Simulation summary

(100)-oriented La3As2S surface [Immm], 8.5 Å film; HSE06; DOS within ~0.2 eV of EF: 0.414 states/eV per atom